r2SCAN gives K8Sb2S9 (P-3m1) an E_f of -1.03 eV atom⁻¹.
r2SCAN predicts that BaSi₆ON₈ (Imm2) has an E_f of -1.54 eV atom⁻¹.
r2SCAN gives BiSn₂Te₂ (R3̄m) an E_f of -0.15 eV atom⁻¹.
r2SCAN gives half-Heusler HfPdSn (F4̄3m) an E_f of -0.77 eV atom⁻¹.
r2SCAN gives gamma0-Li₂MgSiO₄ an E_f of -2.81 eV atom⁻¹.
r2SCAN predicts that Nd₃Y(BO₃)₄ (Pm) has an E_f of -3.30 eV atom⁻¹.
r2SCAN+rVV10 gives TlFeSe2 (C2/m) an E_f of -0.46 eV atom⁻¹.
r2SCAN gives ZnF₂ (I4/m) an E_f of -2.54 eV atom⁻¹. As measured, ZnF2 (P42/mnm) has a formation enthalpy of -764.4 kJ/mol (298 K, fluorine bomb calorimetry).
r2SCAN+rVV10 predicts that MgBe₂Cl₆ (C2/c) has an E_f of -1.84 eV atom⁻¹.
r2SCAN+rVV10 predicts that CsTlF₃ (Fm3̄m) has an E_f of -2.48 eV atom⁻¹.
r2SCAN+rVV10 predicts that CdSnSb₂ (P4̄m2) has an E_f of -0.04 eV atom⁻¹.
PBE predicts that LaAu₂Cd (Fm3̄m) has an E_f of -0.67 eV atom⁻¹.